compound; symmetry; theory; result
CrNiCo4Al2; R-3m; r2SCAN meta-GGA; "density 7.395 g/cm³; mean distance to the nearest neighbour 2.436 Å; lattice constant a 3.994 Å; lattice constant c 19.53 Å; mean distance from the Ni site to its 8 nearest neighbours 2.438 Å"
monoclinic CdTiSi2O7; C2; M08-SO; "onset of strong absorption (10 per μm) 8.292 eV; reflectance at 589 nm 6.575 %; refractive index at 589 nm 1.690; extinction coefficient at 589 nm 0.000; refractive index at 193 nm 1.861; extinction coefficient at 193 nm 0.000"